Formula; Symmetry; Case; Theory; Remark; Result
Ga2Pt4Ca3; C2/m; -; TM; doubtful; electronic density of states near the Fermi level (within about 0.2 eV) 0.475 states/eV per atom
ordered TaW0.5Mo1.5N2; P4mm; (1 1 0) facet, 8.5 Å film; PBEsol; -; electronic density of states near the Fermi level (within about 0.2 eV) 0.490 states/eV per atom
Ru2Cr; C2/m; (1 0 0) facet, 9.3 Å film; r²SCAN+rVV10; -; electronic density of states near the Fermi level (within about 0.2 eV) 1.082 states/eV per atom
NiHf2C; Cmcm; (1 1 0) facet, 13.1 Å film; HISS; -; electronic density of states near the Fermi level (within about 0.2 eV) 0.365 states/eV per atom
SrZn2; P6/mmm; -; HSE06; -; "electronic density of states near the Fermi level (within about 0.2 eV) 0.610 states/eV per atom; mean Fermi velocity ⟨vF⟩ 7.105 10⁵ m/s"
NbTiGe; P-62m; (10-10) facet, 17.8 Å film; WC; -; electronic density of states near the Fermi level (within about 0.2 eV) 0.685 states/eV per atom
Au2Zn3; Fdd2; (100) surface, 9.2 Å film; r²SCAN+D4; -; electronic density of states near the Fermi level (within about 0.2 eV) 0.297 states/eV per atom
LuZnSn2; P4/nmm; (100) surface, 4.3 Å film; LDA; doubtful; electronic density of states near the Fermi level (within about 0.2 eV) 0.568 states/eV per atom
CoMo2B2; Immm; (1 0 0) facet, 6.3 Å film; HSE06; -; electronic density of states near the Fermi level (within about 0.2 eV) 0.360 states/eV per atom
Fe4Co3PtNi2; Amm2; (010) surface, 3.6 Å film; PBEsol; -; "electronic density of states near the Fermi level (within about 0.2 eV) 1.327 states/eV per atom; spin polarisation in the vicinity of the Fermi level -68.73 %; highest spin moment of any atom 2.947 μB"
NpAsTe; P4/nmm; (100) surface, 10.1 Å film; PBEsol; -; "electronic density of states near the Fermi level (within about 0.2 eV) 2.545 states/eV per atom; spin polarisation in the vicinity of the Fermi level 94.59 %; highest spin moment of any atom 3.605 μB"
CuRh5; P4/mmm; -; MGGAC; -; electronic density of states near the Fermi level (within about 0.2 eV) 1.285 states/eV per atom
Ga3Ru2Ca; Cmcm; (1 1 0) facet, 12.1 Å film; PBEsol; -; electronic density of states near the Fermi level (within about 0.2 eV) 0.596 states/eV per atom
Tl3Ca; Pm-3m; (3 1 1) facet, 8.6 Å film; r2SCAN; doubtful; electronic density of states near the Fermi level (within about 0.2 eV) 0.488 states/eV per atom
RhYMg; P-62m; -; PBEsol; -; "electronic density of states near the Fermi level (within about 0.2 eV) 0.552 states/eV per atom; G_VRH 33.36 GPa; aggregate Young's modulus Y (VRH) 88.87 GPa; single-crystal elastic constant C11 126.0 GPa; single-crystal elastic constant C12 60.57 GPa; single-crystal elastic constant C13 76.98 GPa"
GaCo2Ge2; P-3m1; (0001) facet, 18.9 Å film; r2SCAN; -; electronic density of states near the Fermi level (within about 0.2 eV) 0.375 states/eV per atom
HfScMg; P4/nmm; (1 0 0) facet, 9.5 Å film; r2SCAN; -; electronic density of states near the Fermi level (within about 0.2 eV) 1.073 states/eV per atom
LaPtPdIn; -; (10-10) film, about 8 Å thick, with Lu for the outermost La; PBEsol; -; electronic density of states near the Fermi level (within about 0.2 eV) 0.588 states/eV per atom
GaCu2Ti; Fm-3m; -; PBEsol; -; "electronic density of states near the Fermi level (within about 0.2 eV) 0.406 states/eV per atom; mean Fermi velocity ⟨vF⟩ 5.124 10⁵ m/s"
Mg6AuGa; -; (100) film, about 7 Å thick ({110} on the underlying tetragonal axes), with Al for the outermost Mg; HSE06; doubtful; electronic density of states near the Fermi level (within about 0.2 eV) 0.457 states/eV per atom
Ag4Lu; I4/m; (1 0 1) facet, 10.5 Å film; r2SCAN; doubtful; electronic density of states near the Fermi level (within about 0.2 eV) 0.451 states/eV per atom
SnAg5Sc6; Immm; (0 0 1) facet, 21.7 Å film; vdW-DF2; -; electronic density of states near the Fermi level (within about 0.2 eV) 1.152 states/eV per atom
CuMoTi2; P4/mmm; -; vdW-DF2; -; "electronic density of states near the Fermi level (within about 0.2 eV) 0.985 states/eV per atom; mean Fermi velocity ⟨vF⟩ 3.126 10⁵ m/s"
In8Ag; I4/mmm; (1 1 0) facet, 13.9 Å film; HSE03; -; electronic density of states near the Fermi level (within about 0.2 eV) 0.388 states/eV per atom
AlCr5; Cmmm; -; PBEsol; doubtful; "electronic density of states near the Fermi level (within about 0.2 eV) 0.582 states/eV per atom; spin polarisation in the vicinity of the Fermi level 17.54 %; G_VRH 115.7 GPa; aggregate Young's modulus Y (VRH) 285.0 GPa; highest spin moment of any atom 1.535 μB; VRH Poisson's ratio 0.232"
RhLa2; R-3m; -; PBEsol; doubtful: it relaxed to a cell whose proportions differ from the given one's by over 8%; "electronic density of states near the Fermi level (within about 0.2 eV) 1.024 states/eV per atom; mean Fermi velocity ⟨vF⟩ 3.780 10⁵ m/s; G_VRH 13.02 GPa; aggregate Young's modulus Y (VRH) 33.85 GPa; single-crystal elastic constant C11 64.11 GPa; single-crystal elastic constant C12 38.13 GPa"
AgCa5; P4/mmm; (1 1 0) facet, 10.6 Å film; r2SCAN; doubtful; electronic density of states near the Fermi level (within about 0.2 eV) 1.099 states/eV per atom
Sn2ZnSr; P21/m; (1 1 0) facet, 9.8 Å film; HISS; doubtful: the cells may differ in a second way, such as a distortion that only some of them made, so their differences needn't come from the stated change; electronic density of states near the Fermi level (within about 0.2 eV) 0.281 states/eV per atom
ZnNi8Si2; Immm; (0 1 0) facet, 9.3 Å film; rMS-RPBEl; -; electronic density of states near the Fermi level (within about 0.2 eV) 0.953 states/eV per atom
Cu3Ca2; P-3m1; (10-10) facet, 10.6 Å film; r2SCAN; doubtful; electronic density of states near the Fermi level (within about 0.2 eV) 0.596 states/eV per atom
Ni2PdCo; I-4m2; (1 0 0) facet, 3.6 Å film; PBEsol; -; "electronic density of states near the Fermi level (within about 0.2 eV) 1.555 states/eV per atom; spin polarisation in the vicinity of the Fermi level -74.48 %; highest spin moment of any atom 2.014 μB"
SrCuSn2; -; (001) film, about 9 Å thick, with Pb for the outermost Sn; optPBE-vdW; -; electronic density of states near the Fermi level (within about 0.2 eV) 0.484 states/eV per atom